According to r²SCAN, K4UO5 in P-1 has a volume increase of the Li-filled structure relative to the unfilled host of 3.7 %, an average Li intercalation voltage of 0.65 V, a mean binding energy of lithium atoms in the host's interstices of 0.65 eV, a lithium uptake in atoms per formula unit of 1 and an energy of the Li-filled structure relative to competing phases of 29 meV per atom. At the r2SCAN+U level, FeO6SbV in P42nm shows a volume increase of the Li-filled structure relative to the unfilled host of 12.9 %, an average Li intercalation voltage of 2.31 V, an energy of the Li-filled structure relative to competing phases of 77 meV per atom and a mean binding energy of lithium atoms in the host's interstices of 2.31 eV. According to r2SCAN+U, Bi2NiO6 in P42/mnm has a volume increase of the Li-filled structure relative to the unfilled host of 15.7 %, an average Li intercalation voltage of 3.27 V, an energy of the Li-filled structure relative to competing phases of 37 meV per atom, a lithium uptake in atoms per formula unit of 2 and a mean binding energy of lithium atoms in the host's interstices of 3.27 eV. At the r2SCAN+U level, O3TbV in Pnma (remark: 4f levels left out) shows a volume increase of the Li-filled structure relative to the unfilled host of 13.2 %, an average Li intercalation voltage of -0.02 V, an energy of the Li-filled structure relative to competing phases of 173 meV per atom, a lithium uptake in atoms per formula unit of 1 and a mean binding energy of lithium atoms in the host's interstices of -0.02 eV. According to r2SCAN+U, BiCaCrO5 in Pbca has a volume increase of the Li-filled structure relative to the unfilled host of 6.9 %, an average Li intercalation voltage of 2.25 V, an energy of the Li-filled structure relative to competing phases of 89 meV per atom, a lithium uptake in atoms per formula unit of 1 and a mean binding energy of lithium atoms in the host's interstices of 2.25 eV. At the r2SCAN+U level, Mg2MnNb2O8 in C2/c shows a volume increase of the Li-filled structure relative to the unfilled host of 7.9 %, an average Li intercalation voltage of 0.82 V, an energy of the Li-filled structure relative to competing phases of 120 meV per atom, a lithium uptake in atoms per formula unit of 2 and a mean binding energy of lithium atoms in the host's interstices of 0.82 eV. According to r²SCAN, Ga4O7Pb in Pmn21 has a volume increase of the Li-filled structure relative to the unfilled host of 8.1 %, an average Li intercalation voltage of 1.46 V, a mean binding energy of lithium atoms in the host's interstices of 1.46 eV and an energy of the Li-filled structure relative to competing phases of 135 meV per atom. According to r2SCAN+U, Ba3FeO7Sb in I4mm has a volume increase of the Li-filled structure relative to the unfilled host of 6.1 %, an average Li intercalation voltage of 0.43 V, an energy of the Li-filled structure relative to competing phases of 112 meV per atom and a mean binding energy of lithium atoms in the host's interstices of 0.43 eV. At the r2SCAN+U level, Mn3O6W in R-3 shows a volume increase of the Li-filled structure relative to the unfilled host of 6.3 %, an average Li intercalation voltage of 1.26 V, an energy of the Li-filled structure relative to competing phases of 101 meV per atom, a lithium uptake in atoms per formula unit of 1.5 and a mean binding energy of lithium atoms in the host's interstices of 1.26 eV. According to r2SCAN+U, Mn2O8Sn3 in C2/m has a volume increase of the Li-filled structure relative to the unfilled host of 10.0 %, an average Li intercalation voltage of 1.46 V, an energy of the Li-filled structure relative to competing phases of 119 meV per atom, a lithium uptake in atoms per formula unit of 2 and a mean binding energy of lithium atoms in the host's interstices of 1.46 eV. According to r2SCAN+U, AsNiO3 in P1 has a volume increase of the Li-filled structure relative to the unfilled host of 18.1 %, an average Li intercalation voltage of 1.98 V, an energy of the Li-filled structure relative to competing phases of 140 meV per atom and a mean binding energy of lithium atoms in the host's interstices of 1.98 eV.